Task: estimate the r²SCAN+rVV10 result for Ba8Pd3Pt [R-3m].
Answer: DOS at EF with SOC 0.44 per eV per atom

Task: estimate the r²SCAN+rVV10 result for monoclinic La2RbCl6 [#15].
Answer: rubidium 4p occupation number per atom 6.0, occupied Rb 4p band centre relative to EF -13.28 eV, lanthanum 5d occupation number per atom 1.5, occupied La 5d band centre relative to EF -5.12 eV, lanthanum 4f occupation number per atom 0.2 and occupied La 4f band centre relative to EF -3.86 eV